First-principles data

- GaAgSr (C2/m): DFT-r2SCAN unscreened free-carrier plasma energy ħω_p 3.54 eV, lowest bare plasma energy over all polarisations 2.49 eV, lowest plasmon energy ħω_pl 10.24 eV, negative of the ratio of the real to the imaginary part of the permittivity at 633 nm 0.19, solar-weighted absorptance of an optically thick sample 40 %, visible light transmittance of a 10 nm film 29 %
- ZrHfSi (Fmmm): DFT-r2SCAN unscreened free-carrier plasma energy ħω_p 3.49 eV, lowest bare plasma energy over all polarisations 2.74 eV, lowest plasmon energy ħω_pl 18.33 eV, solar-weighted absorptance of an optically thick sample 45 %, visible light transmittance of a 10 nm film 25 %, spectral width of the indefinite-permittivity range 0.00 eV